Computed values

Calculations on a Zn-site vacancy neighboring Al on the Zn site in monoclinic InGaZnO₄ (IGZO) (space group P2/m, No. 10) (cation-ordered structure, total magnetic moment 1 μB for q = +2 and 0 μB for q = +1) with DD-r2SCAN (remark: one charge is never the lowest (negative U); such barriers missed their lab check, and real ones can be far lower) yield a classical capture barrier from the configuration-coordinate curves (electron capture at charge +2) of 0.11 eV, a Marcus capture barrier (electron capture at charge +2) of 0.14 eV and a Marcus capture barrier (hole capture at charge +1) of 0.00 eV.
With DD-r2SCAN, we obtain for C on the O site in HfZrO₄ (HZO) (space group Pc, No. 7) (O site, 1 Hf + 2 Zr neighbours at a mean 2.11 Å, net moment 1 μB at charge +1 and 0 μB at charge 0, metastable form at charge +1) (remark: one charge is never the lowest (negative U); such barriers missed their lab check, and real ones can be far lower) a classical capture barrier from the configuration-coordinate curves (electron capture at charge +1) of 1.00 eV and a Marcus capture barrier (electron capture at charge +1) of 0.71 eV.
With r2SCAN, we obtain for N on the O site in cubic scandia (spin state with total moment 1 μB for defect charge +2 and 0 μB for defect charge +1) (remark: such barriers missed their lab check, and real ones can be far lower) a classical capture barrier from the configuration-coordinate curves (electron capture at charge +2) of 1.20 eV, a Marcus capture barrier (electron capture at charge +2) of 0.94 eV, a classical capture barrier from the configuration-coordinate curves (hole capture at charge +1) of 0.00 eV and a Marcus capture barrier (hole capture at charge +1) of 0.00 eV.
With HSE06, we obtain for the H interstitial in ZnSe (zinc(II) selenide) (spin state with total moment 1 μB for defect charge 0 and 0 μB for defect charge -1) (remark: one charge is never the lowest (negative U); from an extrapolated curve; such barriers missed their lab check, and real ones can be far lower) a classical capture barrier from the configuration-coordinate curves (hole capture at charge -1) of 0.13 eV.
Calculations on Os on the In site in bixbyite indium(III) oxide (space group Ia3̄, No. 206) (on In bonded to 6 O at 2.18 Å on average, magnetization 3 μB per cell at charge +2 and 2 μB per cell at charge +1) with r2SCAN (remark: the host also self-traps holes; such barriers missed their lab check, and real ones can be far lower) yield a classical capture barrier from the configuration-coordinate curves (hole capture at charge +1) of 0.33 eV.
With DD-r2SCAN, we obtain for a C substitutional neighboring a C substitutional in Si (silicon) (spin state with total moment 0 μB for defect charge 0 and 1 μB for defect charge -1) (remark: the spin is unsure; may be a broken-symmetry spin state; the pair isn't bound at some charges; from an extrapolated curve; such barriers missed their lab check, and real ones can be far lower) a classical capture barrier from the configuration-coordinate curves (hole capture at charge -1) of 0.62 eV.
Calculations on Ga on the Zr site in m-zirconium dioxide (total spin moment of 2 μB in the +1 charge state and 1 μB in the 0 charge state, with a metastable structure in the +1 charge state) with r2SCAN (remark: the same atoms are lower as another defect; one charge would lose its carrier to a band; the host also self-traps holes; from an extrapolated curve; such barriers missed their lab check, and real ones can be far lower) yield a classical capture barrier from the configuration-coordinate curves (hole capture at charge 0) of 0.20 eV and a Marcus capture barrier (hole capture at charge 0) of 0.20 eV.
With r2SCAN, we obtain for the H interstitial neighboring O on the C site in 4H-silicon carbide (space group P6₃mc, No. 186) (quasi-cubic (k) C site, total magnetic moment 1 μB for q = 0 and 0 μB for q = -1, metastable configuration for q = 0) (remark: one vibration describes it poorly; one charge would lose its carrier to a band; such barriers missed their lab check, and real ones can be far lower) a classical capture barrier from the configuration-coordinate curves (electron capture at charge 0) of 0.67 eV.